[r²SCAN+rVV10] Hg2TiTe4 [I-4]: volume per atom = 33 Å^3/atom
[r2SCAN] In3Pb [Pm-3m]: volume per atom = 28 Å^3/atom